DFT results

substitutional N on the O site in amorphous In-Zn-O (In:Zn = 1:2), at an O site originally bonded to Zn at 1.93 Å, Zn at 2.07 Å, Zn at 2.07 Å, Zn at 2.15 Å, Zn at 2.16 Å by DD-PBE0 (remark: a learned potential made the glass; not checked against measurements, and a related check on crystals missed; a single hole may be bound too weakly; one site in one model) => (1+/0) charge transition level below the CBM 0.81 eV, (0/1-) charge transition level below the CBM 1.17 eV, (1+/0) charge transition level above the VBM 1.89 eV, (0/1-) charge transition level above the VBM 1.52 eV
alpha-Al2O3, Ca_Al center, charge state -1 by PBEsol => Ca–O distance to the 3 nearest O neighbors 2.06 angstrom, harmonic calcium–oxygen stretch constant for the 3 closest oxygen atoms 11.6 eV/Å², calcium–oxygen separation for the 4th to 6th closest neighbouring oxygen atoms 2.28 angstrom, radial spring constant between calcium and the 4th to 6th closest oxygen atoms 3.2 eV/Å²
3rd TS of In-As scission in InAs wet etching (etchant H3PO4, water solvent, cluster model InCl2(H2O)-AsH2), 3 further explicit waters, etchant at 1 mol/L, a path on which the metal first binds the new group; at this point: In-As breaks by ωB97M-V/SMD//B3LYP-D4 => Wiberg bond index of the In–As bond to the leaving group 0.10, IAO partial charge of the central In 1.31 e, leaving As atom charge (IAO) 0.14 e
clean Si(001)-(2×1) surface, band of the Ge-H stretch of GeH bonded to B, Ge and two Si (one mode per cell) at the reacting site after the step BH3(g) → BH2* + H* (at the two atoms of one dimer (bare Ge and bare Ge)), 2.4 nm² supercell by r2SCAN+rVV10 (remark: the product may have lower forms) => ω_harm 2010 cm-1, Morse-estimated fundamental ν_01 1926 cm-1, harmonic wavenumber with deuterium substituted for hydrogen 1431 cm-1
α-cristobalite SiO2 (101) with silanol number α_OH = 4.9 nm⁻² (single silanols), surface O atom (bonded to H and Si, and to Ta of the adsorbate; donating an H bond to O; 0.1 Å below the adsorbate-free surface's top heavy atom) beside the adsorbed product of the step O-H* + TaCl5 → O-TaCl4* + HCl, surface coverage 0.61 nm⁻² by r2SCAN+rVV10 (remark: the product may have lower forms) => O–H bond length 0.98 angstrom, O–Si bond length 1.68 angstrom, surface–adsorbate O–Ta bond length 2.34 angstrom, H···O distance as donor D in D–H···O 2.11 angstrom
zincite (ZnO), N_O-Cu_Zn, charge 0, spin 1, about C1 symmetry, nucleus: O with 4 Zn at 1.98 to 1.99 Å, 3.75 Å from the atom with the most spin by r2SCAN on HSE06 geometries => e²qQ/h for ¹⁷O -0.32 MHz, integrated spin magnetization in the atom's Voronoi volume 0.025 electrons
diamond (C), Vac_C center, charge -1, spin 3/2, about Td symmetry, nucleus: C with 4 C at 1.54 to 1.55 Å, 2.44 Å from the atom with the most spin, mean of 12 alike by HSE06 => A(¹³C) principal value (smallest in magnitude) 9.10 MHz, ¹³C hyperfine principal value A_2 (intermediate in magnitude) 9.18 MHz, ¹³C hyperfine tensor eigenvalue with the largest absolute value 13.5 MHz, core spin-polarisation contribution to the ¹³C Fermi contact term -1.27 MHz
N on O's site in amorphous In-Ga-Zn oxide (In:Ga:Zn = 4:2:3), at an O site originally bonded to Ga at 1.89 Å, Ga at 1.92 Å, In at 2.29 Å, In at 2.30 Å by HSE06 (remark: a learned potential made the glass; not checked against measurements, and a related check on crystals missed; one site in one model) => (1+/1-) charge transition level above the VBM 1.52 eV